DFT results

According to PBEsol, PbCdSn2Te3Se in Pmmm (remark: doubtful: the cell and its end members may not have kept one structure) has a mixing enthalpy with respect to Pmmm PbCdSn₂Se₄ and Pmmm PbCdSn₂Te₄ of 13.25 meV atom⁻¹.